First-principles data

| Crystal | Symmetry | Functional | r2SCAN harmonic volumetric specific heat at 298 K [MJ/(m³·K)] |
|---|---|---|---|
| 2H-CuAlO$_2$ | P6$_3$/mmc, hexagonal | r²SCAN | 2.93 |
| zinc-blende GaN | - | r²SCAN | 2.54 |
| wolframite-type NiMoO4 | P2/c | derived from harmonic phonons (r2SCAN, with PBEsol+U's Born charges) | 2.91 |
| goethite (FeO(OH)) | Pnma | derived from harmonic phonons (r2SCAN, with PBEsol+U's Born charges) | 3.03 |
| orthorhombic VO | Pmmn, orthorhombic | derived from harmonic phonons (r2SCAN, with PBE+U's Born charges) | 3.35 |
| rhombohedral Ca$_4$HF$_8$ | R$\bar{3}$m, rhombohedral | r²SCAN | 2.78 |
| delafossite CuInO$_2$ | R$\bar{3}$m, rhombohedral | r²SCAN | 2.43 |
| γ-LiFeO$_2$ | - | derived from harmonic phonons (r2SCAN, with PBE+U's Born charges) | 3.62 |